First-principles data

When GeSi2O6 (C2) is calculated with HSE06@PBE, the calculated direct gap Eg,dir is 6.863 eV.